DFT results

hydroxylated wurtzite ZnO(0001), with 5.6 bridging OH per nm², surface Zn atom (bonded to 3 O, and to N of the adsorbate; 1.2 Å below the adsorbate-free surface's top heavy atom) beside intact adsorbed NH3, coverage 0.92 per nm² by HSE06 ΔSCF on r²SCAN+rVV10 geometries (remark: the slab has an unscreened polarization field; the slab's own field lowers the top's lines by roughly 0.2 eV against the substrate's; its calibration, in a metal, may not carry over; a bond of the surface opens) => core-level Zn 2p3/2 binding energy (from the vacuum level of the adsorbate-free surface, calibrated to one measured line) 1024.56 eV